Q: What does r2SCAN meta-GGA give for Ba2Ga2Al2Se7S (Cm) (remark: doubtful)?
A: The hole mass (harmonic mean over directions) is 0.684 m_e.

Task: estimate the r2SCAN+D3(BJ)-ATM result for Rb₂PdSSe (Cmc2₁) (remark: doubtful).
Answer: hole mass (harmonic mean over directions) 1.482 m_e

Task: estimate the HSE06 hybrid DFT result for CsCrSe2 (R-3m).
Answer: hole mass (harmonic mean over directions) 0.571 m_e and largest spin moment on one atom 3.251 μB

Q: What does r2SCAN+rVV10 give for Pb3SnO6 (R-3)?
A: The hole mass (harmonic mean over directions) is 1.302 m_e.

Q: What does r2SCAN meta-GGA give for Sb2Si2O7 (C2/m)?
A: The hole mass (harmonic mean over directions) is 1.163 m_e.

Q: What does GGA-PBEsol give for KZrSe₂F (P2₁/m) (remark: doubtful)?
A: The hole mass (harmonic mean over directions) is 0.353 m_e.

Q: What does rVV10 give for a sheet of AlAsSiS (P3m1) (1 layer)?
A: The hole mass (harmonic mean over directions) is 0.173 m_e.

Q: What does HLE17 give for HgPbSSe (P2/m) (remark: doubtful)?
A: The hole mass (harmonic mean over directions) is 1.055 m_e.

Task: estimate the rev-vdW-DF2 result for Al₂TeSeS₃ (Cm).
Answer: hole mass (harmonic mean over directions) 0.353 m_e and highest zone-centre vibration of the computed cell 458.9 cm⁻¹

Q: What does r2SCAN+D3(BJ) give for Sb₄ScBi₃Se₆Te₆ (Pm)?
A: The hole mass (harmonic mean over directions) is 0.349 m_e and the energy of mixing from Sb2Sc2Se3Te3 and Sb2Bi2Se3Te3 in the R3m structure is 8.016 meV/atom.

Task: estimate the r2SCAN meta-GGA result for Cs₂ScInO₄ (P2/m) (remark: doubtful).
Answer: hole mass (harmonic mean over directions) 1.067 m_e

Task: estimate the r2SCAN meta-GGA result for Bi₄O₄TeS (Cmmm).
Answer: hole mass (harmonic mean over directions) 0.495 m_e and energy of mixing from Bi2O2S and Bi2O2Te in the Pnnm structure 22.20 meV/atom

Q: What does r2SCAN+SOC give for Ga₅N₂P₂As (Imm2)?
A: The hole mass (harmonic mean over directions) is 0.211 m_e.

Q: What does v2-sregTM give for ordered MoSe₀.₅Te₁.₅ (Cm)?
A: The hole mass (harmonic mean over directions) is 1.429 m_e.

Task: estimate the DFT-LDA result for RbCdIrCl₆ (P312) (remark: doubtful).
Answer: hole mass (harmonic mean over directions) 2.678 m_e

Q: What does r2SCAN meta-GGA give for ordered AlP₀.₄Sb₀.₆ (Imm2)?
A: The hole mass (harmonic mean over directions) is 0.296 m_e.